Computed values

shorted capacitor of polar (Pca21) Hf0.5Zr0.5O2 (001) on Ti-ended TiN(111) and under Ta-ended TaN(111), 8 cation planes thick, ordered alloy, rock-salt TiN and rock-salt TaN strained to fit the film, abrupt single-domain model, polarization counted from cubic fluorite
functional: r2SCAN+rVV10
remark: not checked against measurements
lower principal strain of the bottom electrode to fit the film (positive if tensile): 1.2 %
higher principal strain of the bottom electrode to fit the film (positive if tensile): 1.4 %
lower principal strain of the top electrode to fit the film (positive if tensile): -2.6 %
higher principal strain of the top electrode to fit the film (positive if tensile): -2.4 %